Computed values

formula	system	functional	remark	relative enthalpy ΔH at 298 K (isolated reactants taken as zero) [kJ/mol]
intermediate minimum on the potential energy surface for the gas-phase ligand exchange ZnCl₂ + Al(C₂H₅)₃ → Zn(C₂H₅)Cl + Al(C₂H₅)₂Cl	on the singlet surface, new bonds made with the old ones still present	PW6B95-D3(BJ)//ωB97X-D3(BJ)	not checked against measurements	-111.4
the reactant complex of the gas-phase reaction Ru(C2H5)Cp(CO) + Si(OH)2(OSiH3)2 → RuH(OSi(OH)(OSiH3)2)(C2H5)Cp(CO)	singlet; second reactant: a molecular model of a geminal silanol; surface modeled: silica	PBE0-D3(BJ)//ωB97X-D3(BJ)	not checked against measurements	-42.9
intermediate minimum on the potential energy surface for the gas-phase ligand exchange Ga(CH₃)₃ + BH₃ → GaH(CH₃)₂ + BH₂CH₃	on the singlet surface, new bonds made with the old ones still present	PW6B95-D3(BJ)//ωB97X-D3(BJ)	not checked against measurements	-117.9
complex formed between NbBr₅ and CH₃ prior to the gas-phase abstraction yielding NbBr₄ and CH₃Br	doublet state	ωB97M-V//ωB97X-D3(BJ)	not checked against measurements	-22.5
the reactant complex of the gas-phase protolysis SiHCl3 + (CH3)2NNH2 → SiHCl2NHN(CH3)2 + HCl	singlet	PBE0-D3(BJ)//ωB97X-D3(BJ)	not checked against measurements	-27.2
product complex of the gas-phase protolysis Ru(EtCp)(dmpd) + N2H4 → Ru(NH2NH)(dmpd) + EtCpH	singlet; EtCpH: 1-ethylcyclopentadiene, dmpd: 2,4-dimethylpentadienyl	PW6B95-D3(BJ)//ωB97X-D3(BJ)	not checked against measurements	98.0
intermediate minimum on the potential energy surface for the gas-phase ligand exchange NbBr₅ + BH₃ → NbHBr₄ + BH₂Br	on the singlet surface, new bonds made with the old ones still present	PBE0-D3(BJ)//ωB97X-D3(BJ)	not checked against measurements	-88.0
post-reaction complex in the gas-phase reaction of MoOF₄ with SiH(OSiH₃)₃ to give MoH(O)F₃ and SiF(OSiH₃)₃	singlet; second reactant: a molecular model of a hydride; surface modeled: silica	ωB97M-V//ωB97X-D3(BJ)	not checked against measurements	-88.6